{"formula": "LaAu4In3", "sg": "P4/mmm, No. 123", "xc": "DFT (LDA)", "remark": "doubtful: it includes the strain energy of another functional's geometry", "formation energy from the elements [eV atom⁻¹]": -0.36}